* Na2PbNiF8 in Cmmm, #65: HSE06 hybrid DFT maximum magnitude of the atomic-sphere moment μ(Ni) 1.73 μ_B